Compound, Case, Method, Remark, Result
β-Si3N4(0001) surface with 6.0 NH2 and 6.0 NH groups per nm², "Hf atom (in C4H12HfN2; bonded to 2 N, and to 3 N of the surface) of the adsorbed product of the step N-H* + N-Hf(NMe2)3* → (N)2Hf(NMe2)2* + HNMe2 (earlier: Hf(NMe2)4 binds at N-H and loses NMe2 as HNMe2), surface concentration Γ = 0.67 nm⁻²", HSE06 ΔSCF on r2SCAN+rVV10 geometries, not checked against measurements; the product may have lower forms; less sure for a transition metal in a compound, core-level Hf 4f7/2 binding-energy shift (relative to Hf bonded to 4 N in gaseous Hf(NMe2)4) -0.97 eV
silicon dangling bond back-bonded to three silicon atoms near the interface of Si2N2O with Si(001), "1.0 Å into the Si from interface 2, total charge +1, reaction: Si-H + H in a bond of the channel → bare Si + H2", HSE06 hybrid DFT, one path at one site in one model; the H2 is bound to the site; the reactants have a lower arrangement; this method missed its lab check, forward barrier 0.78 eV; reaction energy (final less initial state) 0.47 eV
SWSe/SeWS bilayer of Janus WSSe in the AbA BcB configuration, "stacking read from the bottom up, capitals denote anions, perpendicular displacement field D/ε0, positive from bottom to top, ions clamped, steps taken as upper minus lower vacuum with the bare field's potential drop subtracted", r2SCAN+rVV10, not checked against measurements, electrostatic potential step at -2 V/nm -2158.0 mV; electrostatic potential step at -1 V/nm -1096.6 mV; electrostatic potential step at -0.4 V/nm -460.1 mV; electrostatic potential step at 0 V/nm -35.5 mV; electrostatic potential step at 0.4 V/nm 389.1 mV; electrostatic potential step at 1 V/nm 1025.6 mV
amorphous InZnO_x (In/Zn = 2/1), "In atom (bonded to 5 O; 3.90 Å from the defect) at an O vacancy holding two H (charge +2; as one H on metal and a hydroxyl; the missing O was bonded to 4 In; nearest metals In at 2.1 Å, In at 2.2 Å, In at 2.7 Å, In at 3.1 Å and In at 3.5 Å)", LAK on r2SCAN geometries, "such values missed their lab check, which had only other elements; a learned potential made the glass", quadrupole coupling C_Q of ¹¹⁵In -125 MHz